DFT results

| formula | symmetry | theory | mean atomic volume [A^3/atom] |
|---|---|---|---|
| CsSH | I4/m | r2SCAN | 26.3 |
| AuRb$_{2}$Br | Fm-3m | r2SCAN+rVV10 | 33.7 |
| SbCl$_{3}$·H$_{2}$O | P2$_{1}$/m | r2SCAN+D4 | 19.9 |
| MnCs$_{2}$I$_{6}$ | Fm-3m | PBE | 44.6 |
| KBi2Cl7 | P1 | r2SCAN+rVV10 | 30.6 |
| RbSbCl$_{6}$ | R-3 | PBE | 33.7 |
| Ti$_{2}$Cs$_{2}$O$_{5}$ | P-43m | r2SCAN | 23.1 |
| GaScO$_{3}$ | P6$_{3}$/mmc | HSE06 | 11.0 |